Simulation summary

tetragonal Pd$_2$Bi (I4/mmm, No. 139)
functional: DFT-PBEsol
mass per unit volume: 12.92 g/cc
decomposition energy ΔE$_d$ (compound minus competing phases): 24 meV atom⁻¹
density of states at the Fermi energy: 0.42 per eV per atom

tetragonal Sr$_8$MgMn$_3$Ge$_8$O$_4$S$_{24}$ (I$\bar{4}$, No. 82)
functional: DFT-HSE06
theoretical band gap E$_g$: 3.4 eV